Calculated properties

* phosphorus impurity at the Σ5 (210)[001] symmetric tilt boundary in fcc iridium, Ir-site substitution, solute areal density 6.05 nm⁻²: LAK + Landauer transport (remark: the same calculation in r2SCAN missed its lab check on pure metals' clean boundaries; the solute changed the boundary's structure; may not be converged) solute-induced increase in specific grain boundary resistance 0.411 fΩ m², resistance–area product (RA) 0.895 fΩ m², average reflection probability R 64.4 %, Landauer G/A 0.7193 ×10¹⁵ S/m²
* C at an interstitial site of the asymmetric 31° (-5 -3 4)/(-3 2 1) grain boundary in θ-CuAl2, site 68 of 95, sorted from most to least stable with an ML potential, 0.91 solute atoms nm⁻²: r2SCAN + Landauer transport (remark: this method missed its lab check on pure metals' clean boundaries; it moved off that site as it relaxed) solute-induced increase in specific grain boundary resistance 0.113 fΩ m², resistance–area product (RA) 1.11 fΩ m², mean electron reflection probability for incidence from the (-5 -3 4) grain 52.0 %, mean electron reflection probability for incidence from the (-3 2 1) grain 50.5 %, Landauer G/A 0.4614 ×10¹⁵ S/m²
* B-doped Σ9 (114)[1-10] symmetric tilt grain boundary in bcc W, interstitial dopant, areal concentration 2.35×10¹⁸ m⁻²: r2SCAN + Landauer transport (remark: this method missed its lab check on pure metals' clean boundaries; may not be converged) solute-induced increase in specific grain boundary resistance -0.080 fΩ m², resistance–area product (RA) 1.25 fΩ m², average reflection probability R 52.0 %, Landauer G/A 0.4175 ×10¹⁵ S/m²
* fcc Rh Σ3(112)[1-10] symmetric tilt GB with P solute, interstitial dopant, areal concentration 5.65×10¹⁸ m⁻²: r2SCAN + Landauer transport (remark: this method missed its lab check on pure metals' clean boundaries; may not be converged) solute-induced increase in specific grain boundary resistance 0.118 fΩ m², resistance–area product (RA) 0.485 fΩ m², average reflection probability R 52.9 %, Landauer G/A 1.090 ×10¹⁵ S/m²
* Zn at the symmetric (10-11)[1-210] tilt GB in Ru (hcp), Ru-site substitution, solute areal density 7.6 nm⁻²: LAK + Landauer transport (remark: the same calculation in r2SCAN missed its lab check on pure metals' clean boundaries; may not be converged) solute-induced increase in specific grain boundary resistance 0.197 fΩ m², resistance–area product (RA) 0.485 fΩ m², average reflection probability R 44.1 %, Landauer G/A 0.9092 ×10¹⁵ S/m²
* interstitial F solute at the asymmetric 52.2° Σ75 (3 -4 0)/(2 -11 10) boundary in fcc Cu, site 3 of 62, sorted from most to least stable with an ML potential, 1.04 solute atoms nm⁻²: r2SCAN + Landauer transport (remark: this method missed its lab check on pure metals' clean boundaries; may depend on the cell's size) solute-induced increase in specific grain boundary resistance 0.077 fΩ m², resistance–area product (RA) 0.272 fΩ m², average reflection probability R 24.1 %, Landauer G/A 0.8861 ×10¹⁵ S/m²
* Si substituting for Al at the Σ7 (321)[-111] symmetric tilt grain boundary in CsCl-type NiAl, 3.26 solute atoms per nm²: PBEsol + Landauer transport (remark: the same calculation in r2SCAN missed its lab check on pure metals' clean boundaries; may not be converged) solute-induced increase in specific grain boundary resistance 0.072 fΩ m², resistance–area product (RA) 0.781 fΩ m², average reflection probability R 45.1 %, Landauer G/A 0.5768 ×10¹⁵ S/m²
* interstitial B at the Σ11 (113)[1-10] symmetric tilt grain boundary in fluorite CoSi2, solute coverage of 1.07 nm⁻²: PBEsol + Landauer transport (remark: the same calculation in r2SCAN missed its lab check on pure metals' clean boundaries; may not be converged) solute-induced increase in specific grain boundary resistance 0.37 fΩ m², resistance–area product (RA) 2.24 fΩ m², average reflection probability R 64.5 %, Landauer G/A 0.2877 ×10¹⁵ S/m²
* Rh_Al at the asymmetric Σ75 (3 -4 0)/(2 -11 10) GB (θ = 52.2°) in CsCl-structured RhAl, 6.01 antisite defects per nm², lowest-energy structure found: PBEsol + Landauer transport (remark: the same calculation in r2SCAN missed its lab check on pure metals' clean boundaries; includes any change in the boundary's own structure; a lower structure may exist) solute-induced increase in specific grain boundary resistance -0.85 fΩ m²
* Cu in the Σ11 (332) symmetric grain boundary with a [1-10] tilt axis in bcc Mo, Mo-site substitution, solute areal density 1.07 nm⁻²: PBEsol + Landauer transport (remark: the same calculation in r2SCAN missed its lab check on pure metals' clean boundaries; may not be converged) solute-induced increase in specific grain boundary resistance -0.085 fΩ m², resistance–area product (RA) 0.801 fΩ m², average reflection probability R 50.0 %, Landauer G/A 0.6240 ×10¹⁵ S/m²
* silicon impurity at the Σ5 (310)[001] symmetric tilt boundary in fcc aluminum, Al-site substitution, solute areal density 0.99 nm⁻²: r2SCAN + Landauer transport (remark: this method missed its lab check on pure metals' clean boundaries; may not be converged) solute-induced increase in specific grain boundary resistance 0.006 fΩ m², resistance–area product (RA) 0.351 fΩ m², average reflection probability R 33.5 %, Landauer G/A 0.9546 ×10¹⁵ S/m²
* W_Mo at the (112)[1-10] STGB in C11b MoSi2, solute coverage of 4.89 nm⁻²: LAK + Landauer transport (remark: the same calculation in r2SCAN missed its lab check on pure metals' clean boundaries; the solute hardly binds there; the solute's site lies off the boundary plane; may not be converged; sensitive to the cell, as the crystal has few channels) solute-induced increase in specific grain boundary resistance 0.5 fΩ m², resistance–area product (RA) 16.9 fΩ m², average reflection probability R 66.3 %, Landauer G/A 0.03925 ×10¹⁵ S/m²
* Mn substituting for Si at the (011) twin boundary in C54 TiSi2, 3.53 solute atoms per nm², with a the shortest axis and c the longest: LDA + Landauer transport (remark: the same calculation in r2SCAN missed its lab check on pure metals' clean boundaries; what a magnetic solute adds depends strongly on the functional; the functionals differ on the solute's moment; may not be converged) solute-induced increase in specific grain boundary resistance 1.08 fΩ m², resistance–area product (RA) 1.87 fΩ m², average reflection probability R 53.3 %, Landauer G/A 0.2847 ×10¹⁵ S/m²
* interstitial N at the Σ11 (113)[1-10] symmetric tilt grain boundary in L12 Al3Sc, 1.81 solute atoms per nm²: r2SCAN + Landauer transport (remark: this method missed its lab check on pure metals' clean boundaries; may not be converged) solute-induced increase in specific grain boundary resistance -0.020 fΩ m², resistance–area product (RA) 1.72 fΩ m², average reflection probability R 49.6 %, Landauer G/A 0.2885 ×10¹⁵ S/m²
* Al substituting for Ni at the (011) twin boundary in MnP-type NiSi, 1.51 solute atoms per nm²: r2SCAN + Landauer transport (remark: this method missed its lab check on pure metals' clean boundaries; may not be converged) solute-induced increase in specific grain boundary resistance -0.050 fΩ m², resistance–area product (RA) 1.78 fΩ m², average reflection probability R 50.1 %, Landauer G/A 0.2809 ×10¹⁵ S/m²
* interstitial O at the Σ9 (221)[1-10] symmetric tilt grain boundary in CsCl-type RuAl, 1.25 solute atoms per nm²: LAK + Landauer transport (remark: the same calculation in r2SCAN missed its lab check on pure metals' clean boundaries; may not be converged) solute-induced increase in specific grain boundary resistance 0.162 fΩ m², resistance–area product (RA) 1.06 fΩ m², average reflection probability R 59.4 %, Landauer G/A 0.5588 ×10¹⁵ S/m²